Simulation summary

MgFeGe (space group No. 189) / PBE (remark: doubtful: it includes the strain energy of another functional's geometry) / formation energy per atom: 0.0 eV per atom
WCrO₆ (space group No. 123) / PBE / formation energy per atom: -1.6 eV per atom